Computed values

Calculations on Ba₄Y₂Cu₆O₁₃ in Fmmm, No. 69 with r²SCAN+U yield a magnetic moment per atom of 0.00 Bohr magnetons per atom.
With r²SCAN+rVV10, we obtain for RbPuGeTe₃ in P2₁/m, No. 11 a magnetic moment per atom of 0.83 Bohr magnetons per atom.
With r²SCAN+U, we obtain for Ba4La4Cu4O9(BO3)3 in Pmm2 a magnetic moment per atom of 0.01 Bohr magnetons per atom.
With r²SCAN+U, we obtain for SrLaFeO₄ in I4mm, No. 107 a magnetic moment per atom of 0.00 Bohr magnetons per atom.
Calculations on Na₂Pb₂OsO₆ in C2/m, No. 12 with r²SCAN yield a magnetic moment per atom of 0.18 Bohr magnetons per atom.
With r²SCAN+U+rVV10, we obtain for cobalt bloom (Co₃(AsO₄)₂·8H₂O) a magnetic moment per atom of 0.08 Bohr magnetons per atom.
With r²SCAN, we obtain for MnAl in P4/nmm, No. 129 a magnetic moment per atom of 0.00 Bohr magnetons per atom.
Calculations on Na₄GaNp₃S₈ in R-3m, No. 166 with r²SCAN yield a magnetic moment per atom of 0.72 Bohr magnetons per atom.